Crystal & Case & Theory & Remark & Segregation energy E_seg (zero: solute substituting in bulk RuAl, negative: bound) [eV] \\
\hline
Al substituting for Ru at the Σ9 (221)[1-10] symmetric tilt grain boundary in CsCl-type RuAl & substituting on the most open Ru site, one antisite atom per 0.80 nm² & r²SCAN & not checked against measurements & 0.46 \\